Task: estimate the DFT-r2SCAN result for the beta-Ga2O3 (001) twin GB.
Answer: shortest Ga-Ga distance 3.04 Å, shortest Ga-O distance 1.77 Å and shortest O-O distance 2.45 Å